rev-vdW-DF2 gives B2(a) → 2 B(a) over Ir(111) a boron–boron distance in the transition structure (bond being broken) of 2.17 Å, a magnitude of the imaginary frequency at the transition state in the rigid-slab approximation of 323 1/cm, a net atomic Bader charges summed over the adsorbate in the transition state of 0.79 e and a zero-point energy correction to the forward activation energy of -0.03 eV.
rev-vdW-DF2 predicts that the surface reaction BBB* → B2* + B* on the Si-terminated PtSi(011) surface (axes b < a < c) (remark: the surface itself rearranges) has a boron–boron distance in the transition structure (bond being broken) of 2.15 Å, a magnitude of the imaginary frequency at the transition state in the rigid-slab approximation of 116 1/cm, a net atomic Bader charges summed over the adsorbate in the transition state of -1.68 e and a zero-point energy correction to the forward activation energy of -0.06 eV.
rev-vdW-DF2 gives the dissociation of adsorbed BBB into adsorbed B2 and B on the Ni/Si-terminated NiSi(111) surface (remark: the saddle has no imaginary mode on a rigid slab; the barrier may be too low, as DFT didn't follow the whole path) a boron–boron distance in the transition structure (bond being broken) of 2.44 Å, a net atomic Bader charges summed over the adsorbate in the transition state of -3.20 e and a zero-point energy correction to the forward activation energy of -0.03 eV.
rev-vdW-DF2 predicts that the reaction BBB* → B2* + B* on Al/Rh-terminated RhAl(110) (remark: the barrier may be too low, as DFT didn't follow the whole path) has a boron–boron distance in the transition structure (bond being broken) of 2.48 Å, a magnitude of the imaginary frequency at the transition state in the rigid-slab approximation of 95 1/cm, a net atomic Bader charges summed over the adsorbate in the transition state of -1.02 e and a zero-point energy correction to the forward activation energy of -0.04 eV.
rev-vdW-DF2 gives BBB(a) → B2(a) + B(a) on the Mo(321) facet a boron–boron distance in the transition structure (bond being broken) of 2.39 Å, a magnitude of the imaginary frequency at the transition state in the rigid-slab approximation of 182 1/cm, a net atomic Bader charges summed over the adsorbate in the transition state of -1.73 e and a zero-point energy correction to the forward activation energy of -0.07 eV.
rev-vdW-DF2 predicts that B2(a) → 2 B(a) over Ru(0001) has a boron–boron distance in the transition structure (bond being broken) of 2.14 Å, a magnitude of the imaginary frequency at the transition state in the rigid-slab approximation of 268 1/cm, a net atomic Bader charges summed over the adsorbate in the transition state of 0.10 e and a zero-point energy correction to the forward activation energy of -0.04 eV.
rev-vdW-DF2 predicts that the dissociation of adsorbed BBB into adsorbed B2 and B on the Al/Sc-terminated Al$_{3}$Sc(111) surface (remark: the surface itself rearranges) has a boron–boron distance in the transition structure (bond being broken) of 2.35 Å, a magnitude of the imaginary frequency at the transition state in the rigid-slab approximation of 144 1/cm, a net atomic Bader charges summed over the adsorbate in the transition state of -4.53 e and a zero-point energy correction to the forward activation energy of -0.05 eV.